Within DFT-r2SCAN, the (012) TB in monoclinic HfO2 (remark: a lower structure may exist; may depend on the cell's size; the boundary is a wide layer) is found to have a shortest Hf-Hf distance of 3.04 Å, a minimum Hf-O distance of 2.01 Å and a shortest O-O distance of 2.50 Å.
Within DFT-r2SCAN, the (11-23)[1-100] symmetric tilt grain boundary in hcp Hf is found to have a minimum Hf-Hf distance of 2.82 Å.
the Σ19 (331)[1-10] symmetric tilt grain boundary in rock-salt HfN was studied in DFT-r2SCAN, where its minimum Hf-Hf distance equals 2.92 Å, its shortest Hf–N interatomic distance equals 2.08 Å and its minimum N-N distance equals 3.01 Å.